With RPBE//rev-vdW-DF2, we obtain for SiH3I* on NiSi(010) (Ni/Si termination, cell with b < a < c) (remark: the same calculation in rev-vdW-DF2 missed its lab check; some starts fell apart, so it may be short-lived) an energy of adsorption (negative = exothermic) of -0.24 eV and an energy of formation from SiH4(g), HI(g) and H2(g) of -0.86 eV.
With HSE06-D3//r²SCAN+rVV10, we obtain for Al(NMe2)3 adsorbed on α-cristobalite SiO2(101) with 4.9 single silanols per nm² (adsorbed without dissociation, 0.61/nm²) (remark: the same calculation in r2SCAN+rVV10 missed its lab check; counts from the monomer, though the vapour can be largely dimers; at best metastable, as a reacted form is lower in r2SCAN+rVV10) an adsorption energy, defined as E(adsorbate/surface) − E(surface) − E(free adsorbate) of -1.59 eV.
With r²SCAN+rVV10, we obtain for MoF6 on the Ru(0001) surface covered by one monolayer of H occupying fcc threefold hollows (adsorbed without dissociation, 0.99/nm²) (remark: not checked against measurements) an adsorption energy, defined as E(adsorbate/surface) − E(surface) − E(free adsorbate) of -0.58 eV.
Calculations on InEt3 adsorbed on hydroxylated wurtzite ZnO(10-10), with 3.0 terminal OH, 3.0 bridging OH and 3.0 H2O per nm² (coverage 0.75 per nm², intact) with ωB97M-V//r²SCAN+rVV10 (remark: not checked against measurements) yield an adsorption energy, defined as E(adsorbate/surface) − E(surface) − E(free adsorbate) of -1.28 eV.
Calculations on CH3OH on the (111) surface of rhodium precovered with 9.9 CO species per nm² (periodic surface cell of 1.01 square nanometres) with optB88-vdW//rev-vdW-DF2 (remark: the same calculation in rev-vdW-DF2 missed its lab check on clean surfaces) yield an energy of adsorption (negative = exothermic) of -0.78 eV and a ΔΔE_ads vs. clean surface (positive = weaker binding) of -0.08 eV.
Calculations on H2O/β-Mo2N(001) (clean surface) (adsorbed without dissociation, 0.69/nm²) with rev-vdW-DF2 (remark: the same calculation in r2SCAN+rVV10 missed its lab check; the surface is metastable, as it has a lower form) yield an adsorption energy, defined as E(adsorbate/surface) − E(surface) − E(free adsorbate) of -0.78 eV.
With RPBE-D3//r²SCAN+rVV10, we obtain for SiPh(OMe)3 adsorbed on β-Si3N4(0001) with 6.0 NH2 and 6.0 NH per nm² (adsorbed without dissociation, 0.67/nm²) (remark: not checked against measurements) an adsorption energy, defined as E(adsorbate/surface) − E(surface) − E(free adsorbate) of -0.81 eV.
With RPBE-D3//r²SCAN+rVV10, we obtain for NF3 adsorbed on hydroxylated monoclinic HfO2(-111), with 2.3 terminal OH, 2.3 bridging OH and 2.3 H2O per nm² (adsorbed without dissociation, 0.76/nm²) (remark: not checked against measurements; at best metastable, as a reacted form is lower in r2SCAN+rVV10) an adsorption energy, defined as E(adsorbate/surface) − E(surface) − E(free adsorbate) of -0.14 eV.
With RPBE-D3//r²SCAN+rVV10, we obtain for Al(OEt)3 adsorbed on hydroxylated α-Al2O3(0001), with 15.3 bridging OH per nm² (adsorbed without dissociation, 0.73/nm²) (remark: not checked against measurements; counts from the monomer, though the vapour can be largely dimers) an adsorption energy, defined as E(adsorbate/surface) − E(surface) − E(free adsorbate) of -2.62 eV.
Calculations on SiClF3 adsorbed on the Si-terminated (112) surface of tetragonal WSi2 with r²SCAN+rVV10//rev-vdW-DF2 (remark: the same calculation in rev-vdW-DF2 missed its lab check) yield an energy of adsorption (negative = exothermic) of -0.31 eV and a ΔE_form (ref. HF(g), SiH4(g), HCl(g), H2(g)) of -5.29 eV.
With HSE06-D3//r²SCAN+rVV10, we obtain for SiHCl3 adsorbed on Si(100)-(2×1), with one F on each dimer atom (coverage 0.85 per nm², intact) (remark: not checked against measurements; at best metastable, as a reacted form is lower in r2SCAN+rVV10) an adsorption energy, defined as E(adsorbate/surface) − E(surface) − E(free adsorbate) of -0.34 eV.
With rev-vdW-DF2//r²SCAN+rVV10, we obtain for SF6 on chlorinated r-TiO2(110) with terminal and bridging Cl densities of 2.6 and 2.6 nm⁻² (adsorbed without dissociation, 0.87/nm²) (remark: not checked against measurements; depends on the slab's thickness) an adsorption energy, defined as E(adsorbate/surface) − E(surface) − E(free adsorbate) of -0.33 eV.
Calculations on surface-bound SiH3N(CH3)2 on silicon-terminated TaSi2(10-12) with r²SCAN+rVV10//rev-vdW-DF2 (remark: the same calculation in rev-vdW-DF2 missed its lab check; some starts fell apart, so it may be short-lived) yield an energy of adsorption (negative = exothermic) of -1.82 eV and a ΔE_form (ref. CH4(g), NH3(g), SiH4(g), H2(g)) of 0.03 eV.
Calculations on adsorbed CH3CH(CH3)CH3 on Al/Ir-terminated IrAl(110) with r²SCAN+rVV10//rev-vdW-DF2 (remark: the same calculation in rev-vdW-DF2 missed its lab check) yield an energy of adsorption (negative = exothermic) of -0.58 eV and a formation energy referenced to gas-phase CH4 and H2 of 1.58 eV.
With optB88-vdW//rev-vdW-DF2, we obtain for surface-bound CO on silicon-terminated Mo5Si3(110) (remark: the same calculation in rev-vdW-DF2 missed its lab check) an energy of adsorption (negative = exothermic) of -1.61 eV and an energy of formation from CH4(g), H2O(g) and H2(g) of 1.02 eV.
With rev-vdW-DF2//r²SCAN+rVV10, we obtain for SiH3(NMe2) adsorbed on bare Si0.5Ge0.5(100), with buckled dimers (p(2×2)) (adsorbed without dissociation, 0.82/nm²) (remark: the same calculation in r2SCAN+rVV10 missed its lab check; one random arrangement of the alloy; at best metastable, as a reacted form is lower in r2SCAN+rVV10) an adsorption energy, defined as E(adsorbate/surface) − E(surface) − E(free adsorbate) of -1.43 eV.
Calculations on MoCl5 on the (110) surface of molybdenum precovered with 7.1 CH3 species per nm² (periodic surface cell of 1.12 square nanometres) with rev-vdW-DF2 (remark: this method missed its lab check on clean surfaces; the layer rearranges into a higher form than its reference, and a lower one may exist) yield an energy of adsorption (negative = exothermic) of -2.10 eV.
Calculations on Zr(NMe2)4 adsorbed on bare bixbyite Y2O3(111) (adsorbed without dissociation, 0.52/nm²) with rev-vdW-DF2//r²SCAN+rVV10 (remark: not checked against measurements) yield an adsorption energy, defined as E(adsorbate/surface) − E(surface) − E(free adsorbate) of -2.81 eV.
Calculations on Hf(NMe2)4 adsorbed on hydroxylated rutile SnO2(110), with 4.7 terminal OH and 4.7 bridging OH per nm² (adsorbed without dissociation, 0.78/nm²) with rev-vdW-DF2//r²SCAN+rVV10 (remark: not checked against measurements; the gap nearly closes, so it's sensitive to the cell and method; depends on the slab's thickness; at best metastable, as a reacted form is lower in r2SCAN+rVV10) yield an adsorption energy, defined as E(adsorbate/surface) − E(surface) − E(free adsorbate) of -1.05 eV.
Calculations on TiBr4 on a suspended single layer of MoS2 (adsorbed without dissociation, 0.72/nm²) with HSE06-D3//r²SCAN+rVV10 (remark: not checked against measurements) yield an adsorption energy, defined as E(adsorbate/surface) − E(surface) − E(free adsorbate) of -0.86 eV.
With optB88-vdW//rev-vdW-DF2, we obtain for adsorbed Al(CH3)2F on Al/Co-terminated CoAl(110) (remark: the same calculation in rev-vdW-DF2 missed its lab check; some starts fell apart, so it may be short-lived) an energy of adsorption (negative = exothermic) of -1.33 eV and a ΔE_f [Al(s), CH4(g), HF(g), H2(g) reference] of -1.67 eV.
Calculations on HF on unpassivated GaP(110) (adsorbed without dissociation, 0.80/nm²) with RPBE-D3//r²SCAN+rVV10 (remark: the same calculation in r2SCAN+rVV10 missed its lab check) yield an adsorption energy, defined as E(adsorbate/surface) − E(surface) − E(free adsorbate) of -0.47 eV.
With r²SCAN+rVV10, we obtain for AlMeCl2 adsorbed on hydroxylated monoclinic ZrO2(-111), with 4.5 bridging OH per nm² (adsorbed without dissociation, 0.75/nm²) (remark: not checked against measurements; counts from the monomer, though the vapour can be largely dimers; a bond of the surface opens) an adsorption energy, defined as E(adsorbate/surface) − E(surface) − E(free adsorbate) of -3.34 eV.
Calculations on InCp adsorbed on bare Cu(111) (adsorbed without dissociation, 1.14/nm²) with vdW-DF2 (remark: the same calculation in r2SCAN+rVV10 missed its lab check) yield an adsorption energy, defined as E(adsorbate/surface) − E(surface) − E(free adsorbate) of -0.52 eV.